First-principles data

At the r²SCAN+DMFT at 600 K with a fixed double counting, paramagnetic level, Ti2Ni2In (P4/mbm) (double counting: fixed, bands: r2scan, kelvin: 600) shows a paramagnet's gap by DMFT of 0.0 eV, a mass enhancement by DMFT of 1.18, an electronic heat capacity coefficient γ by DMFT, per formula unit of 6.9 mJ/(mol K²), a paramagnet's largest lasting local moment along one axis by DMFT of 0.11 μB and a largest instantaneous local moment along one axis by DMFT of 1.59 μB.

According to r²SCAN+rVV10, orthorhombic InSn2Sb (Pmmn, orthorhombic) has a formation energy of -0.1 eV per atom.

At the r2SCAN meta-GGA level, tetragonal TcTe2O6 (P-42_1m, tetragonal) shows a shear modulus of 42 GPa and a Young's modulus of 103 GPa.

At the r2SCAN meta-GGA level, AlWO4 (I41md) shows a largest atomic moment of 0.40 μB, a magnetisation of 0.00 T and a lead of parallel spins over the best other order of -10.2 meV per magnetic atom.

According to r²SCAN+rVV10, orthorhombic VOI (Pmmn, orthorhombic) has a density of 5.23 g/cm³, an energy above competing phases of 90 meV/atom and a cohesive energy of 4.80 eV/atom.

According to r²SCAN+U, triclinic In2CrO3 (P-1, triclinic) has a largest atomic moment of 2.43 μB, a magnetisation of 0.00 T, a size of the spin polarisation at Fermi level of 0.00 % and a lead of parallel spins over the best other order of -35 meV per magnetic atom.

According to r2SCAN meta-GGA, cubic ordered Ti3Ga0.5Al0.5 (Fm-3m, cubic) has a magnetic moment of 0.0 μB per atom.

At the HSE06 hybrid DFT level, Cd2PF (I41/amd) shows a computed band gap of 0.1 eV.

At the r²SCAN+rVV10 level, cubic ordered Cs0.5Rb0.5PaTe3 (Fm-3m, cubic) shows a density of 5.83 g/cm³, an energy above competing phases of 32 meV/atom and a cohesive energy of 4.14 eV/atom.

At the r2SCAN meta-GGA level, cubic Mo26Si (Im-3m, cubic) (ISPIN = 1) shows a formation energy of 0.0 eV per atom.

According to GGA-PBEsol, orthorhombic CoRhAs (Pnma, orthorhombic) has a largest atomic moment of 0.63 μB, a magnetisation of 0.00 T, a size of the spin polarisation at Fermi level of 0.00 % and a lead of parallel spins over the best other order of -8 meV per magnetic atom.

At the r²SCAN+rVV10 level, tetragonal Y2Pt2Te5 (P4_2/m, tetragonal) shows a density of 7.68 g/cm³, an energy above competing phases of 234 meV/atom and a cohesive energy of 4.59 eV/atom.

At the r2SCAN meta-GGA level, Au3IrOF4 (P-1) shows a density of 10.55 g/cm³, an energy above competing phases of 29 meV/atom and a states at Fermi level of 0.17 per eV per atom.

According to HSE06 hybrid DFT, cubic Ag6O(SeO4)2 (Fm-3m, cubic) (ISPIN = 1) has a formation energy of -0.4 eV per atom.

According to r2SCAN meta-GGA, monoclinic Cr2Ga3Si (C2, monoclinic) has a largest atomic moment of 2.86 μB, a magnetisation of 0.01 T and a size of the spin polarisation at Fermi level of 1 %.

According to r²SCAN+rVV10, cubic Sr3PbPoTe3 (Pm-3m, cubic) has a formation energy of -1.6 eV per atom.

At the r2SCAN meta-GGA level, cubic Mo7N24 (Im-3m, cubic) shows a bulk modulus of 86 GPa.

At the r2SCAN meta-GGA level, LiBO2 (P41212) shows a shear modulus of 115 GPa and a Young's modulus of 281 GPa.

At the r²SCAN+rVV10 level, monoclinic V3As2Se3 (C2/m, monoclinic) shows a density of 6.39 g/cm³, an energy above competing phases of 103 meV/atom, a cohesive energy of 4.35 eV/atom and a states at Fermi level of 0.16 per eV per atom.

According to r2SCAN meta-GGA, monoclinic SrCuC (C2/m, monoclinic) has a formation energy of 0.0 eV per atom.

According to r2SCAN meta-GGA, Ti5NiSb3 (P63/mcm) has a density of 7.06 g/cm³, an energy above competing phases of 4 meV/atom, a cohesive energy of 4.54 eV/atom and a states at Fermi level of 0.65 per eV per atom.

At the r2SCAN meta-GGA level, rhombohedral CaSn6 (R-3m, rhombohedral) shows a computed band gap of 0.0 eV.

At the r²SCAN+rVV10 level, triclinic Co3Mn4SiO13(OH)3 (P1, triclinic) shows a magnetic moment of 0.0 μB per atom.

At the r²SCAN+rVV10 level, triclinic NbRuWTe6 (P-1, triclinic) shows a density of 8.03 g/cm³, an energy above competing phases of 27 meV/atom, a cohesive energy of 4.43 eV/atom and a states at Fermi level of 0.27 per eV per atom.

At the PBEsol+DMFT at 600 K with a fixed double counting, paramagnetic level, Ti6Cr6Ge5Sb (P-62m) (double counting: fixed, kelvin: 600) shows a paramagnet's gap by DMFT of 0.0 eV, a mass enhancement by DMFT of 2.90, an electronic heat capacity coefficient γ by DMFT, per formula unit of 257.0 mJ/(mol K²), a lasting local moment by DMFT of 1.80 μB and an instantaneous local moment by DMFT of 2.69 μB.

According to anisotropic Eliashberg theory in r²SCAN, tetragonal CaPd4Si2 (P4_2/mnm, tetragonal) has a superconducting temperature by anisotropic Eliashberg theory in r2SCAN of 0.3 K.

According to r²SCAN+rVV10, In2Hf2(Se2)(P2Se6)Se4 (P-1) has a volume of 26 Å³ per atom.

According to r2SCAN meta-GGA, orthorhombic NaTlIn4 (Immm, orthorhombic) has a magnetic moment of 0.0 μB per atom.

According to DD-r²SCANH with spin-orbit coupling, Rb2PbSn (C2/c) has a computed band gap of 1.4 eV.

At the r2SCAN meta-GGA level, rhombohedral Fe6Ir7Ga (R-3, rhombohedral) shows a density of 15.43 g/cm³, an energy above competing phases of 0 meV/atom, a cohesive energy of 6.01 eV/atom and a states at Fermi level of 0.26 per eV per atom.

According to r2SCAN meta-GGA, trigonal YTi4N5 (P3, trigonal) has a volume of 11 Å³ per atom.

At the r²SCAN+U level, monoclinic CuCrTiO4 (C2/m, monoclinic) shows a formation energy of -2.3 eV per atom.